{"formula": "Ti₄AlC₃", "sg": "#194", "xc": "r2SCAN", "bulk modulus [GPa]": 183}
{"formula": "PrAgGe", "sg": "#186", "case": "(101̄2) surface", "xc": "r2SCAN", "surface energy [J/m²]": 1.06}